DFT results

[rev-vdW-DF2 on r2SCAN+rVV10 geometries] system of one Cl atom and an unsupported graphene layer with one vacant C site, where it lands: net spin magnetisation = 0.00 μ_B
[DFT-HSE06] an O vacancy with added 2 H near the interface of amorphous HfO2 on amorphous SiO2, 0.3 Å into the amorphous HfO2 from interface 1 (remark: one site in one model): spin-only total magnetic moment of the supercell, charge state +1 = 1 μ_B, maximum Hirshfeld spin moment on a single atom (Hf), charge state +1 = 0.29 μ_B
[DFT-HSE06] V_O–2H complex near the interface of a-HfO2 on a-InGa3Zn2O8, 1.4 Å into the amorphous InGa3Zn2O8 from interface 1 (remark: one site in one model; the passivant doesn't stay bonded at the defect): spin-only total magnetic moment of the supercell, charge state +4 = 0.00 μ_B
[DFT-HSE06] N vacancy close to the interface between SiO2 and the underlying Si3N4, 1.8 Å into the amorphous Si3N4 from interface 1, at a site bonded to 3 Si (remark: one site in one model; the defect moves or rebonds away from this site): spin-only total magnetic moment of the supercell, charge state +1 = 0.00 μ_B, d_min(Si–Si) across the vacancy, q = +1 = 3.01 Å
[DFT-HSE06] Cl_S in free-standing monolayer 2H-WS2 (remark: such sites, shapes and spins missed their lab check): net spin polarization N_↑ − N_↓ in the +1 charge state = 0.0 μ_B, separation between the Cl atom and its closest neighbour, W, for q = +1 = 2.46 Å, Cl Bader charge, charge state +1 = -0.53 e, net spin polarization N_↑ − N_↓ in the 0 charge state = 1 μ_B, separation between the Cl atom and its closest neighbour, W, for q = 0 = 2.48 Å, Cl Bader charge, charge state 0 = -0.56 e
[DFT-HSE06] Si-site C complexed with H in the vicinity of the interface between SiO2 and basal-plane 4H-SiC, 3.2 Å into the 4H-SiC from interface 1, the Si face, (0001), of 4H-SiC against SiO2 (remark: one site in one model): spin-only total magnetic moment of the supercell, charge state -1 = 0.00 μ_B
[DFT-HSE06] O_i point defect near the interface of a-Al2O3 on a-InGaZn4O7, 5.4 Å into the amorphous Al2O3 from interface 2, bonded to 1 O at charge +2, bonded to 4 Al at charge -2 (remark: one site in one model): spin-only total magnetic moment of the supercell, charge state +1 = 1 μ_B, distance from the O atom to its nearest bonded neighbour, O, charge state +1 = 1.3 Å, Q(O) from IAO analysis, charge state +1 = -0.20 e, maximum Hirshfeld spin moment on a single atom (O), charge state +1 = 0.46 μ_B
[DFT-HSE06] Ga dangling bond (backed by three N) with added H near the interface of Al2O3 on Al0.25Ga0.75N(0001), 0.8 Å into the Al0.25Ga0.75N from interface 1, the Ga face, (0001), of Al0.25Ga0.75N against Al2O3 (remark: one site in one model; the passivant doesn't stay bonded at the defect; the defect moves or rebonds away from this site): spin-only total magnetic moment of the supercell, charge state +2 = 0.00 μ_B
[DFT-HSE06] Cl_S in free-standing monolayer 2H-MoS2 (remark: such sites, shapes and spins missed their lab check): net spin polarization N_↑ − N_↓ in the +1 charge state = 0.0 μ_B, separation between the Cl atom and its closest neighbour, Mo, for q = +1 = 2.45 Å, Cl Bader charge, charge state +1 = -0.50 e, net spin polarization N_↑ − N_↓ in the 0 charge state = 1 μ_B, separation between the Cl atom and its closest neighbour, Mo, for q = 0 = 2.47 Å, Cl Bader charge, charge state 0 = -0.54 e
[DFT-HSE06] Br on P's site in free-standing monolayer phosphorene (remark: such sites, shapes and spins missed their lab check): net spin polarization N_↑ − N_↓ in the 0 charge state = 0.0 μ_B, separation between the Br atom and its closest neighbour, P, for q = 0 = 2.24 Å, Br Bader charge, charge state 0 = -0.35 e, net spin polarization N_↑ − N_↓ in the -1 charge state = 1 μ_B, separation between the Br atom and its closest neighbour, P, for q = -1 = 2.44 Å, Br Bader charge, charge state -1 = -0.43 e
[DFT-HSE06] O2 on S's site in free-standing monolayer 1T-HfS2 (remark: a carrier spreads over the cell; such sites, shapes and spins missed their lab check): net spin polarization N_↑ − N_↓ in the -1 charge state = 1 μ_B
[DFT-HSE06] O vacancy plus 2 extra H atoms near the interface between (001)-oriented bixbyite In2O3 and an amorphous Al2O3 overlayer, 2.4 Å into the bixbyite In2O3 from interface 1 (remark: one site in one model; the passivant doesn't stay bonded at the defect; its depth differs with its charge): spin-only total magnetic moment of the supercell, charge state +4 = 0.00 μ_B
[DFT-HSE06] defect complex of N_O and F near the interface of amorphous Al2O3 on amorphous InGaZnO4, 0.2 Å into the amorphous InGaZnO4 from interface 1 (remark: one site in one model): spin-only total magnetic moment of the supercell, charge state 0 = 0.00 μ_B
[DFT-HSE06] Ta substituting for Zr in free-standing monolayer 1T-ZrS2 (remark: such sites, shapes and spins missed their lab check): net spin polarization N_↑ − N_↓ in the +1 charge state = 0.0 μ_B, separation between the Ta atom and its closest neighbour, S, for q = +1 = 2.45 Å, Ta Bader charge, charge state +1 = 2.32 e, net spin polarization N_↑ − N_↓ in the 0 charge state = 1 μ_B, separation between the Ta atom and its closest neighbour, S, for q = 0 = 2.48 Å, Ta Bader charge, charge state 0 = 2.17 e
[DFT-HSE06] O_i point defect near the interface of a-SiO2 on a-InGaZnO4, 1.6 Å into the amorphous SiO2 from interface 2, bonded to 2 O at charge +2, bonded to 2 Si at charge -2 (remark: one site in one model; the defect moves or rebonds away from this site): spin-only total magnetic moment of the supercell, charge state -1 = 1 μ_B, closest-neighbor bond length of the O atom, to Si, charge state -1 = 1.596 Å, Q(O) from IAO analysis, charge state -1 = -0.91 e, maximum Hirshfeld spin moment on a single atom (O), charge state -1 = 0.54 μ_B
[DFT-HSE06] interstitial H near the pseudomorphic Al0.25Ga0.75N/GaN(0001) interface, 5.2 Å into the Al0.25Ga0.75N from interface 2, the N face, (000-1), of GaN against Al0.25Ga0.75N, bonded to 1 Ga + 1 N at charge +1, bonded to 3 Ga at charge -1 (remark: one site in one model): spin-only total magnetic moment of the supercell, charge state +1 = 0.00 μ_B, closest-neighbor bond length of the H atom, to N, charge state +1 = 1.005 Å, Q(H) from IAO analysis, charge state +1 = 0.24 e
[DFT-HSE06] interstitial H near the interface of Si3N4 on the polar faces of Al0.25Ga0.75N, 5.8 Å into the Al0.25Ga0.75N from interface 2, the N face, (000-1), of Al0.25Ga0.75N against Si3N4, bonded to 1 N at charge +1, bonded to 3 Al at charge -1 (remark: one site in one model; its depth differs with its charge): spin-only total magnetic moment of the supercell, charge state -1 = 0.00 μ_B, closest-neighbor bond length of the H atom, to Al, charge state -1 = 1.757 Å, Q(H) from IAO analysis, charge state -1 = -0.30 e
[DFT-HSE06] an N vacancy with added O near the interface of Si3N4 on Si(001), 0.1 Å into the Si from interface 1 (remark: one site in one model): spin-only total magnetic moment of the supercell, charge state +1 = 0.00 μ_B, closest-neighbor bond length of the O atom, to Si, charge state +1 = 1.673 Å, Q(O) from IAO analysis, charge state +1 = -0.90 e
[DFT-HSE06] oxygen vacancy near the a-HfO2/a-In3GaZn2O8 interface, 2.0 Å into the amorphous HfO2 from interface 1, at a site bonded to 2 Hf + 1 Zn (remark: one site in one model): spin-only total magnetic moment of the supercell, charge state +2 = 0.00 μ_B, closest Zn···Hf approach across the vacancy at charge state +2 = 3.44 Å
[DFT-HSE06] an O vacancy with added 2 F near the interface of amorphous HfO2 on amorphous In2O3, 6.5 Å into the amorphous In2O3 from interface 1 (remark: one site in one model): spin-only total magnetic moment of the supercell, charge state 0 = 0.00 μ_B
[DFT-HSE06] Ta on W's site in free-standing monolayer 2H-WSe2 (remark: such sites, shapes and spins missed their lab check): net spin polarization N_↑ − N_↓ in the -1 charge state = 0.0 μ_B, separation between the Ta atom and its closest neighbour, Se, for q = -1 = 2.56 Å, Ta Bader charge, charge state -1 = 1.64 e
[DFT-HSE06] O vacancy near the SiO2/Si0.75Ge0.25(110) interface, Si0.75Ge0.25 coherently strained to Si, 3.4 Å into the amorphous SiO2 from interface 2, at a site bonded to 2 Si (remark: one site in one model): spin-only total magnetic moment of the supercell, charge state +2 = 0.00 μ_B, d_min(Si–Si) across the vacancy, q = +2 = 5.35 Å
[DFT-HSE06] free-standing 2H-MoTe2 monolayer with an adsorbed Ru atom (remark: the same atoms are lower as another defect; such sites, shapes and spins missed their lab check): net spin polarization N_↑ − N_↓ in the +1 charge state = 3 μ_B, separation between the Ru atom and its closest neighbour, Te, for q = +1 = 2.61 Å, vertical height of Ru above the outermost atomic layer of the monolayer, charge state +1 = 1.50 Å, Ru Bader charge, charge state +1 = 0.21 e, net spin polarization N_↑ − N_↓ in the 0 charge state = 2 μ_B, separation between the Ru atom and its closest neighbour, Te, for q = 0 = 2.51 Å
[DFT-HSE06] V_O near the SiO2/GaN(1-100) interface, 2.2 Å into the amorphous SiO2 from interface 2, at a site bonded to 2 Si (remark: one site in one model): spin-only total magnetic moment of the supercell, charge state +2 = 0.00 μ_B, d_min(Si–Si) across the vacancy, q = +2 = 3.46 Å
[DFT-HSE06] complex of added fluorine and a trivalent silicon center (back-bonded to three C) near the interface in Al2O3-covered 4H-SiC(0001), 0.9 Å into the 4H-SiC from interface 1, the Si face, (0001), of 4H-SiC against Al2O3 (remark: one site in one model): spin-only total magnetic moment of the supercell, charge state 0 = 0.00 μ_B, closest-neighbor bond length of the F atom, to Si, charge state 0 = 1.623 Å, Q(F) from IAO analysis, charge state 0 = -0.50 e
[DFT-HSE06] nitrided SiO2 layer on Si(110), Si dangling bond (backed by three Si, a centre of the Pb family) near the interface, 0.8 Å into the Si from interface 1 (remark: one site in one model): spin-only total magnetic moment of the supercell, charge state -1 = 0.00 μ_B, distance from the Si atom to its nearest bonded neighbour, Si, charge state -1 = 2.343 Å, Q(Si) from IAO analysis, charge state -1 = -0.34 e
[DFT-HSE06] interstitial H near the interface of orthorhombic Hf0.5Zr0.5O2(100) on amorphous SiO2, 4.1 Å into the orthorhombic Hf0.5Zr0.5O2 from interface 1, bonded to 1 O at charge +1, bonded to 1 Hf + 1 Zr at charge -1 (remark: one site in one model): spin-only total magnetic moment of the supercell, charge state -1 = 0.00 μ_B, closest-neighbor bond length of the H atom, to Zr, charge state -1 = 1.877 Å, Q(H) from IAO analysis, charge state -1 = -0.21 e
[DFT-HSE06] oxygen vacancy near the a-Al2O3/a-InGa3Zn2O8 interface, 2.6 Å into the amorphous InGa3Zn2O8 from interface 1, at a site bonded to 1 Ga + 2 Zn (remark: one site in one model): spin-only total magnetic moment of the supercell, charge state +2 = 0.00 μ_B, closest Ga···Zn approach across the vacancy at charge state +2 = 3.41 Å
[DFT-HSE06] threefold-coordinated Si atom bonded to two Si and one O, close to the Al2O3/Si(001) interface, 0.6 Å into the Si from interface 2, the lower (001) face of Si against Al2O3 (remark: one site in one model): spin-only total magnetic moment of the supercell, charge state -1 = 0.00 μ_B, closest-neighbor bond length of the Si atom, to O, charge state -1 = 1.956 Å, Q(Si) from IAO analysis, charge state -1 = 0.13 e
[DFT-HSE06] an O vacancy near the interface of HfO2 on Si(001), 5.3 Å into the amorphous HfO2 from interface 1, the upper (001) face of Si against HfO2, at a site bonded to 3 Hf (remark: one site in one model): spin-only total magnetic moment of the supercell, charge state +1 = 1 μ_B, d_min(Hf–Hf) across the vacancy, q = +1 = 3.33 Å, maximum Hirshfeld spin moment on a single atom (Hf), charge state +1 = 0.24 μ_B
[DFT-HSE06] an As dangling bond (backed by one As, one Ga and one In) with O in place of the As near the interface of Al2O3 on As-terminated In0.5Ga0.5As(001), 0.9 Å into the In0.5Ga0.5As from interface 1, the upper As-terminated (001) face of In0.5Ga0.5As against Al2O3 (remark: one site in one model): spin-only total magnetic moment of the supercell, charge state 0 = 0.00 μ_B, closest-neighbor bond length of the O atom, to As, charge state 0 = 1.793 Å, Q(O) from IAO analysis, charge state 0 = -0.84 e
[DFT-HSE06] interstitial H near the interfaces of the Si(001)/SiO2/HfO2 stack, 0.2 Å into the Si from interface 1, the upper (001) face of Si against SiO2, bonded to 2 Si at charge +1, bonded to 1 Si at charge -1 (remark: one site in one model): spin-only total magnetic moment of the supercell, charge state 0 = 1 μ_B, closest-neighbor bond length of the H atom, to Si, charge state 0 = 1.486 Å, Q(H) from IAO analysis, charge state 0 = -0.15 e, maximum Hirshfeld spin moment on a single atom (Si), charge state 0 = 0.46 μ_B